Calculated properties

When a surface Cu atom (bonded to O, and to N of the adsorbate; 0.3 Å below the adsorbate-free surface's top heavy atom) beside intact adsorbed SiMe2(NMe2)2 on bare (111) face of Cu2O (coverage 0.81 per nm²) is calculated with PBEsol ΔSCF on r²SCAN+rVV10 geometries (remark: its lab check passed, but had no case like this; another termination may be more stable; the surface is metastable, as it has a lower form; less sure for a transition metal in a compound), the Cu 2p3/2 core-level shift with respect to the substrate line is 0.29 eV.